According to PBEsol, ZnS (P63mc, no. 186) (-0.5% strain applied along the [1-100] axis) has a strain energy of 0.150 meV/atom and a uniaxial stress (+ tensile, − compressive) of -0.502 GPa.
At the r²SCAN+rVV10 level, ScZrTaO6 (P42nm, no. 102) ((001)-plane biaxial strain: +2.4%) shows a strain energy of 15.49 meV/atom and a mean in-plane stress (negative in compression) of 8.274 GPa.